Computed values

compound; space group; system; functional; remark; residual electrical resistivity [μΩ·cm]; specific residual resistivity of the defects ρ_0/c [μΩ cm per % of sites]
W; Im-3m; Ta randomly substituted for W, 12.0 per 100 lattice sites, atoms at rest, averaged over directions; PBEsol + Kubo-Greenwood; "the extrapolation to zero broadening is over 20% unsure; spin-orbit coupling, which is left out, would probably raise it"; 4.1; 0.34
Al3Sc; Pm-3m; Ge randomly substituted for Al, 5.8 per 100 lattice sites, or 8% of the Al sites, atoms at rest, averaged over directions; PBEsol + Kubo-Greenwood; -; 13.6; 2.4
CoSi2; Fm-3m; Cu randomly substituted for Co, 12.1 per 100 lattice sites, or 36% of the Co sites, atoms at rest, averaged over directions; LDA + Kubo-Greenwood on PBEsol geometries; -; 25.0; 2.1
TiSi2; Fddd; randomly placed Ir atoms on Ti sites, 2.9 per 100 lattice sites, or 9% of the Ti sites, atoms at rest, averaged over directions; r2SCAN + Kubo-Greenwood on PBEsol geometries; -; 111; 39
RuAl; Pm-3m; Pd randomly substituted for Ru, 11.8 per 100 lattice sites, or 24% of the Ru sites, atoms at rest, averaged over directions; LDA + Kubo-Greenwood on PBEsol geometries; -; 23.7; 2.0
Ru; P63/mmc; randomly placed W atoms on Ru sites, 3.1 per 100 lattice sites, atoms at rest, averaged over directions; r2SCAN + Kubo-Greenwood on PBEsol geometries; -; 4.7; 1.5
CoAl; Pm-3m; Al randomly substituted for Co, 11.8 per 100 lattice sites, or 24% of the Co sites, begun with parallel moments, atoms at rest, averaged over directions, two spin channels in parallel; LDA + Kubo-Greenwood on PBEsol geometries; "spin mixing could raise it; functionals differ widely on it"; 94.7; 8.0
Al; Fm-3m; Cu randomly substituted for Al, 5.8 per 100 lattice sites, atoms at rest, averaged over directions; LDA + Kubo-Greenwood on PBEsol geometries; -; 3.4; 0.59
Mo; Im-3m; Ge randomly substituted for Mo, 6.0 per 100 lattice sites, atoms at rest, averaged over directions; r2SCAN + Kubo-Greenwood on PBEsol geometries; -; 45.8; 7.6